r2SCAN+rVV10 run on Sr8As5I (space group No. 82) finished: density = 4.62 g/cm³, energy above competing phases = -9 meV/atom, cohesive energy = 3.77 eV/atom